We ran DFT (r2SCAN) on CsSb(CO3)F2 [P1, No. 1] and found that its net magnetization is 0.00 μB/atom.
When ZnHfN2 [P3m1] is calculated with DFT (r2SCAN), the net magnetization is 0.00 μB/atom.
We ran r2SCAN+rVV10 on Li2Sn5 [P4/mbm, No. 127] and found that its net magnetization is 0.00 μB/atom.
We ran DFT-PBE on Ra3Pd2PtCd3 [P-62m] and found that its net magnetization is 0.00 μB/atom.
When Fe3GaC [R-3m, No. 166] is calculated with DFT (r2SCAN), the net magnetization is 0.00 μB/atom.
We ran r2SCAN+rVV10 on AgHgTeBr [Pbam, No. 55] and found that its net magnetization is 0.00 μB/atom.
We ran DFT (r2SCAN) on Sr3GaN3 [P6_3/m, No. 176] and found that its net magnetization is 0.00 μB/atom.
We ran DFT (LDA) on V2BeC2 [P63/mmc] and found that its net magnetization is 0.00 μB/atom.